Computed values

β-silicon nitride, Ag_i, overall spin moment 0 μB when the defect charge is +1, 1 μB when it is 0 by r²SCAN (remark: such values missed their lab check) -> Franck–Condon relaxation energy in charge state +1 after a vertical transition from charge state 0 0.85 eV, Huang–Rhys factor on the q = +1 potential energy surface, starting from the q = 0 structure 12, effective phonon energy at charge +1, +1/0 configuration coordinate 62 meV, Franck–Condon relaxation energy in charge state 0 after a vertical transition from charge state +1 0.79 eV, Huang–Rhys factor on the q = 0 potential energy surface, starting from the q = +1 structure 11, effective phonon energy at charge 0, +1/0 configuration coordinate 59 meV
H diffusion toward the bulk at the W(110) surface, without tunnelling corrections, from the most favourable surface site to the most favourable site in the first 2.15 Å below the surface, 1.8 H atoms/nm² by RPBE + harmonic transition-state theory on rescaled rev-vdW-DF2 geometries and vibrations -> log10 k (k in s⁻¹) at 200 °C -6.3, log10 k (k in s⁻¹) at 300 °C -2.9, log10 k (k in s⁻¹) at 400 °C -0.6
the reaction Co(cyclo[C(CHCH3)CHCHCHCH])* → Co* + cyclo[C(CHCH3)CHCHCHCH]* on Si-terminated CoSi2(111) by optB88-vdW//rev-vdW-DF2 (remark: this method puts whole depositions too far uphill) -> energy of reaction with all species adsorbed separately 0.84 eV
regular hafnium-oxygen bond near the interface of amorphous HfO2 on amorphous In2O3, 2.0 Å into the amorphous HfO2 from interface 1, total charge 0, reaction: among the atoms of Hf-O + HF, a step that breaks O-H and forms O-H by r²SCAN (remark: one path at one site in one model; a more direct path may be much lower; not checked against measurements) -> forward activation energy 0.73 eV, back-reaction barrier, Eb,rev 0.22 eV